Simulation summary

α-cristobalite SiO2(101) with OSiMe3 and OH coverages of 2.4 and 2.4 nm⁻², F atom (in F3Si; bonded to Si; one of 3 alike) of reacted SiF4 (split into CH3F3Si (with CH3 from the slab, with no bond to the surface) and F (on Si)), surface coverage 0.61 nm⁻²; PBEsol ΔSCF on r2SCAN+rVV10 geometries (remark: its lab check passed, but had no case like this; one of several forms of this termination; other products may be lower); F 1s binding energy (referenced to the vacuum level of the adsorbate-free surface, calibrated to one measured line) 692.20 eV